DFT results

With r2SCAN on HSE06 geometries, we obtain for a substitutional C impurity at the As site adjacent to a Ga-on-As antisite defect in cubic GaAs (charge 0, spin 1/2, about Cs symmetry, nucleus: Ga with 3 As at 2.41 to 2.48 Å and 1 Ga at 2.52 Å, 2.52 Å from the atom with the most spin, mean of 2 alike) (remark: probably depends on the cell's size; the isotropic part lacks core polarization; in a test radical the isotropic part was over 25% off the all-electron value) an isotropic ⁶⁹Ga hyperfine coupling a of 139 MHz and an axial ⁶⁹Ga hyperfine coupling b (A∥ = a + 2b) of 41.9 MHz. With DFT (r2SCAN), we obtain for vacancy-mediated Rh diffusion in Al₃Ni₂ (P3̄m1) (on the Al sublattice, in a pair with one Al vacancy) a Bader charge of Rh (at the transition state) of -0.92 e, a magnetic moment of Rh (at the transition state) of 0 μB, a relaxation volume (at the transition state) of -3.3 Å³, a shortest Rh-Ni distance (at the transition state) of 2.42 Å and a shortest Rh-Al distance (at the transition state) of 2.53 Å. With ωB97X-D3(BJ), we obtain for the initial complex formed between Hf(OH)₃F and H₂O in the gas phase before protolytic cleavage to Hf(OH)₄ and HF (spin-zero state) a H-F distance (bond that the reaction forms) of 3.54 Å and a H-F Mayer bond order (bond that the reaction forms) of 0.00. With hybrid DFT (HSE06), we obtain for an interstitial Mn atom in Ge₄Se₃S (P1̄) (ordered alloy) (remark: a lower state may be missing; less sure for a partly filled d or f shell; a charge may not be stable; this method missed its lab check) a transition level above valence band (+2/+1) of 0.89 eV, a transition level below conduction band (+2/+1) of 0.58 eV, a transition level above valence band (+1/0) of 1.13 eV and a transition level below conduction band (+1/0) of 0.34 eV. With transition-state theory on RPBE with r2SCAN+rVV10's prefactor, we obtain for a single Mo adatom on Mo(110) with a 3:1 Mo:Ir mixed surface layer (remark: not checked against measurements; the added element's arrangement is assumed; the prefactor is assumed, and may be tenfold off) a rate per path of exchange with a surface atom (25 °C) of 6e-14 s⁻¹, a rate per path of exchange with a surface atom (100 °C) of 8.9e-09 s⁻¹, a rate per path of exchange with a surface atom (250 °C) of 0.0070 s⁻¹ and a rate per path of exchange with a surface atom (400 °C) of 13 s⁻¹. With HSE06 on r2SCAN geometries, we obtain for a Zn atom (bonded to 4 O; 3.90 Å from the defect) at interstitial H (charge -1; as H on metal; nearest metals Ga at 1.6 Å, In at 1.9 Å, Zn at 2.7 Å, Zn at 3.0 Å and Ga at 3.2 Å) in amorphous mixed oxide of indium, gallium and zinc in the atomic proportions 2:1:3 (remark: such values missed their lab check; a learned potential made the glass; usually not the lowest form at this charge) a quadrupole coupling C_Q of ⁶⁷Zn of -20.9 MHz. With rev-vdW-DF2, we obtain for Zr_B in free-standing monolayer h-BN (remark: depends on the cell's size; a lower bound, as the guest's own compounds aren't counted; not checked against measurements) a formation energy when neutral (B-rich, with Zr from hcp Zr) of 4.15 eV and a formation energy when neutral (N-rich, with Zr from hcp Zr) of 1.60 eV. Calculations on a substitutional Be impurity at the Ga site adjacent to a substitutional P impurity at the N site in wurtzite GaN (P6₃mc) (ground-state structure at each charge state q) with hybrid DFT (HSE06) (remark: not checked against measurements) yield a relaxation volume (charge 0) of 6.0 Å³, a slope of the formation energy with tensile biaxial strain in the (001) plane (charge 0) of -92 meV/%, a slope of the formation energy with tensile strain under uniaxial stress along [100] (charge 0, minimum over orientations) of -42 meV/% and a slope of the formation energy with tensile strain under uniaxial stress along [100] (charge 0, maximum over orientations) of -26 meV/%. Calculations on an O atom (neighbours Zn at 1.93 Å (which has 4 O), Zn at 1.96 Å (4 O), Ga at 2.00 Å (5 O), Ga at 2.08 Å (5 O); 2.51 Å from the defect) at interstitial H (charge -1; as H on metal; nearest metals Ga at 1.6 Å, Zn at 2.3 Å, Zn at 2.4 Å, Ga at 2.7 Å and Zn at 3.1 Å) in amorphous In-Ga-Zn oxide (In:Ga:Zn = 1:3:2) with DFT (r2SCAN) (remark: not checked against measurements; a learned potential made the glass; usually not the lowest form at this charge; without the cell's charged background, about 0.2 eV higher per unit of positive charge; with the core hole its sign may differ) yield an initial-state O 1s binding-energy shift (relative to its element's mean in the defect-free film) of -0.23 eV and an initial-state O 1s binding-energy shift (relative to the same atom without the defect) of -0.53 eV. With transition-state theory with Eckart tunneling on r2SCAN-D4//ωB97X-D3(BJ), we obtain for the gas-phase oxidative addition PtCl2(CO)2 + SiHCl3 → PtH(SiCl3)Cl2(CO)2 (remark: the same calculation in ωB97M-V missed its lab check on rates; may be far slower at low pressure) a log10 of the rate constant in cm³ molecule⁻¹ s⁻¹ (100 °C, high-pressure limit) of -31.4, a log10 of the rate constant in cm³ molecule⁻¹ s⁻¹ (200 °C, high-pressure limit) of -27.9, a log10 of the rate constant in cm³ molecule⁻¹ s⁻¹ (300 °C, high-pressure limit) of -25.6 and a log10 of the rate constant in cm³ molecule⁻¹ s⁻¹ (400 °C, high-pressure limit) of -24.0. With r2SCAN molecular dynamics, we obtain for the recoil ejection of AlF from the surface of F/Al(100) at a coverage of 12.6 atoms/nm² (kick along the outward normal to the group AlF as a whole with ligands that it shared with its neighbours, which has 5 Al-F, 2 Al-Al and 1 F-Al bonds to the surface and whose Al lies 1.16 Å below the highest atom, 1.27 nm² cell at 0 K, one trajectory after a recoil of 13.35 eV) a force pulling the AlF back (at 7.27 fs) of 8.26 eV/Å, a force pulling the AlF back (at 15.98 fs) of 4.66 eV/Å, a force pulling the AlF back (at 24.77 fs) of 2.22 eV/Å, a force pulling the AlF back (at 36.08 fs) of 1.33 eV/Å, a force pulling the AlF back (at 47.72 fs) of 0.81 eV/Å and a force pulling the AlF back (at 59.19 fs) of 1.05 eV/Å. Calculations on diffusion of the O self-interstitial along the Σ13 (510)[001] symmetric tilt grain boundary in rock-salt MgO (charge 0) with hybrid DFT (HSE06) (remark: the same calculation in r2SCAN missed its lab check; not relaxed in its magnetic state) yield a segregation energy from the same defect in bulk MgO (negative if bound) of -2.13 eV. Calculations on the reaction Ru(EtCp)* → Ru(cyclo[C(CHCH3)CHCHCHCH])* + H* on Ru(10-11) with harmonic transition-state theory on r2SCAN+rVV10//rev-vdW-DF2 (remark: the same calculation in rev-vdW-DF2 missed its lab check on barriers; an adsorbate's ring lies on the surface, and has nearly left its metal) yield a log10 of the backward rate constant in s⁻¹ (300 °C, per site at unit coverages) of 2.7. Calculations on V_Ga near the interface of SiO₂ on the polar faces of Al₀.₂₅Ga₀.₇₅N (5.8 Å from interface 1 toward the Al₀.₂₅Ga₀.₇₅N bulk, metal-polar (0001) Al₀.₂₅Ga₀.₇₅N/SiO₂ boundary, bonds to 4 N) with TASK (remark: one site in one model; not converged with the cell's size; an unsure charge correction; the same calculation in HSE06 missed its lab check) yield an effective correlation energy U (charge -2) of 0.43 eV. Calculations on an O atom (of a hydroxyl; neighbours Ga at 1.88 Å (which has 4 O), In at 2.12 Å (6 O); H at 0.994 Å; 0.99 Å from the defect) at interstitial H (charge +1; as a hydroxyl; nearest metals Ga at 2.5 Å, In at 2.7 Å, In at 2.7 Å, Ga at 2.8 Å and In at 3.1 Å) in amorphous InGaO_x (In/Ga = 1/1) (broadening of 1 eV, energy axis shifted so the ZnO peak matches experiment) with r2SCAN with half a core hole (remark: not checked against measurements; a learned potential made the glass) yield a peak cross-section of the O K-edge absorption (1st of 3 peaks) of 0.53 Mb, a peak cross-section of the O K-edge absorption (2nd of 3 peaks) of 1.56 Mb and a peak cross-section of the O K-edge absorption (3rd of 3 peaks) of 0.54 Mb. With RPBE, we obtain for N at the Σ9 (114)[11̄0] symmetric tilt boundary in body-centred cubic W (with 1.17 solute atoms per square nanometre) (remark: the same calculation in r2SCAN missed its lab check) a segregation energy from its most stable site in bulk W (negative if bound) (most stable site) of -2.42 eV.